1. Sr2ScIr4Ge3 (space group P-4m2): r²SCAN reflectivity (450 nm) 45 %, reflectivity (550 nm) 42 %, reflectivity (633 nm) 46 %, reflectivity (650 nm) 46 %
2. Y2PdCu (space group P4/mmm, no. 123): r²SCAN reflectivity (450 nm) 33 %, reflectivity (550 nm) 44 %, reflectivity (633 nm) 54 %, reflectivity (650 nm) 56 %
3. Ag5PTe2S4 (space group Amm2, no. 38): r²SCAN reflectivity (450 nm) 30 %, reflectivity (550 nm) 31 %, reflectivity (633 nm) 35 %, reflectivity (650 nm) 35 %
4. Sr2Ca6Ir (space group Fm-3m): r²SCAN reflectivity (450 nm) 49 %, reflectivity (550 nm) 58 %, reflectivity (633 nm) 60 %, reflectivity (650 nm) 62 %
5. V3Cr2Al (space group P4/mmm, no. 123): r²SCAN reflectivity (450 nm) 57 %, reflectivity (550 nm) 56 %, reflectivity (633 nm) 53 %, reflectivity (650 nm) 53 %
6. Ru2Ir (space group Cm, no. 8): r²SCAN reflectivity (450 nm) 72 %, reflectivity (550 nm) 69 %, reflectivity (633 nm) 66 %, reflectivity (650 nm) 66 %
7. LaPtZn2Ga (space group Imm2, no. 44): r²SCAN reflectivity (450 nm) 49 %, reflectivity (550 nm) 56 %, reflectivity (633 nm) 62 %, reflectivity (650 nm) 65 %
8. Zr2Ni3Zn (space group P63/mmc): r²SCAN reflectivity (450 nm) 59 %, reflectivity (550 nm) 65 %, reflectivity (633 nm) 64 %, reflectivity (650 nm) 63 %
9. Pd3InP (space group P1, no. 1): r²SCAN reflectivity (450 nm) 48 %, reflectivity (550 nm) 52 %, reflectivity (633 nm) 55 %, reflectivity (650 nm) 56 %
10. Li3ErSb2 (space group P-3m1, no. 164): r²SCAN reflectivity (450 nm) 37 %, reflectivity (550 nm) 43 %, reflectivity (633 nm) 45 %, reflectivity (650 nm) 45 %
11. ScCu2Al2 (space group I4/mmm, no. 139): r²SCAN reflectivity (450 nm) 39 %, reflectivity (550 nm) 40 %, reflectivity (633 nm) 51 %, reflectivity (650 nm) 55 %
12. Ti5Sn2C3 (space group R-3m, no. 166): r²SCAN reflectivity (450 nm) 47 %, reflectivity (550 nm) 47 %, reflectivity (633 nm) 47 %, reflectivity (650 nm) 48 %
13. CaPd2Zn2 (space group I4/mmm): r²SCAN reflectivity (450 nm) 53 %, reflectivity (550 nm) 65 %, reflectivity (633 nm) 74 %, reflectivity (650 nm) 75 %
14. NdPdTl (space group P-62m, no. 189): r²SCAN reflectivity (450 nm) 51 %, reflectivity (550 nm) 49 %, reflectivity (633 nm) 55 %, reflectivity (650 nm) 54 %
15. Ta3Nb3Ru2 (space group Immm, no. 71): r²SCAN reflectivity (450 nm) 55 %, reflectivity (550 nm) 57 %, reflectivity (633 nm) 59 %, reflectivity (650 nm) 60 %
16. Mg14ZnSi (space group Amm2): r²SCAN reflectivity (450 nm) 88 %, reflectivity (550 nm) 87 %, reflectivity (633 nm) 86 %, reflectivity (650 nm) 86 %
17. HoIrIn (space group P-62m): r²SCAN reflectivity (450 nm) 49 %, reflectivity (550 nm) 45 %, reflectivity (633 nm) 51 %, reflectivity (650 nm) 54 %
18. Mg2Zn6Ga (space group P-3m1, no. 164): r²SCAN reflectivity (450 nm) 82 %, reflectivity (550 nm) 81 %, reflectivity (633 nm) 79 %, reflectivity (650 nm) 79 %
19. Pd3SbTe (space group Pmc2_1, no. 26): r²SCAN reflectivity (450 nm) 52 %, reflectivity (550 nm) 60 %, reflectivity (633 nm) 58 %, reflectivity (650 nm) 57 %
20. AuHfN (space group Pmmn, no. 59): r²SCAN reflectivity (450 nm) 34 %, reflectivity (550 nm) 39 %, reflectivity (633 nm) 51 %, reflectivity (650 nm) 53 %
21. CaLaMg4Ir2 (space group Amm2, no. 38): r²SCAN reflectivity (450 nm) 52 %, reflectivity (550 nm) 49 %, reflectivity (633 nm) 52 %, reflectivity (650 nm) 53 %
22. Ti5NbAl4 (space group P4/mmm, no. 123): r²SCAN reflectivity (450 nm) 53 %, reflectivity (550 nm) 57 %, reflectivity (633 nm) 58 %, reflectivity (650 nm) 58 %
23. MgHfIrZn (space group F-43m, no. 216): r²SCAN reflectivity (450 nm) 48 %, reflectivity (550 nm) 35 %, reflectivity (633 nm) 41 %, reflectivity (650 nm) 45 %
24. Nb2VB6 (space group P6/mmm, no. 191): r²SCAN reflectivity (450 nm) 47 %, reflectivity (550 nm) 60 %, reflectivity (633 nm) 65 %, reflectivity (650 nm) 66 %